{"compound": "SrAl2HfO6", "space_group": "P4/mmm", "method": "SevenNet-l3i5 (machine-learned potential)", "remark": "without LO-TO splitting", "highest zone-center phonon [cm-1]": 932}
{"compound": "TaRuRhCo", "space_group": "Pmmm", "method": "PET-OMat-S (machine-learned potential)", "remark": "without LO-TO splitting", "highest zone-center phonon [cm-1]": 221}
{"compound": "TaMo2B6", "space_group": "P6/mmm", "method": "PET-OMAD-S (machine-learned potential)", "remark": "without LO-TO splitting", "highest zone-center phonon [cm-1]": 826}
{"compound": "HgBr2 (mercury(II) bromide)", "space_group": "P4_2/nmc", "system": "biaxially strained by -2% in the (001) plane", "method": "rev-vdW-DF2", "remark": "without LO-TO splitting", "highest zone-center phonon [cm-1]": 167}